tetragonal LiHoF4 (lithium holmium tetrafluoride) (space group I41/a) | DFT-HSE06 (remark: 4f levels left out) | calculated minimum direct energy gap 10.21 eV
monoclinic NaAgIn2S4 (space group P2/m) | DFT-HSE06 | calculated minimum direct energy gap 1.24 eV | ρ_calc 4.96 g/cc | energy relative to competing phases 44 meV/atom
monoclinic CuNiTe2O8 (space group P21/c) | DFT-r2SCAN | ρ_calc 6.35 g/cc | energy relative to competing phases 1 meV/atom | cohesive energy of the solid 4.00 eV atom⁻¹
LuRhPtSnSi (space group P4/nmm) | DFT-r2SCAN | net spin moment 0.00 μB/atom
monoclinic Ac2NiTcO6 (space group P21) | r²SCAN+U | ρ_calc 8.99 g/cc | energy relative to competing phases 19 meV/atom
monoclinic LiScS2 (space group Cm) | DFT-HSE06 | calculated VBM–CBM gap 2.34 eV
hexagonal TiCrC2 (space group P63/mmc) | DFT-r2SCAN | enthalpy of formation -0.16 eV atom⁻¹
tetragonal SrTeI (space group P4/nmm) | DFT-r2SCAN | G-modulus 9 GPa | tensile modulus 25 GPa